orthorhombic La4 Pt1 S2 Se1 (#74), ordered Imma structure with 62% unlike-atom pairs by DFT-r2SCAN → mass per unit volume 6.839 g/cm^3, mean nearest-neighbor separation 2.964 angstrom, cell parameter a 8.358 angstrom, unit-cell parameter b 12.17 angstrom, c-axis lattice parameter 8.531 angstrom